Sr3InRhO6 (R-3c)
functional: DD-PBE0
computed largest energy gap near the Fermi level: 3.759 eV
computed occupied-unoccupied gap: 3.759 eV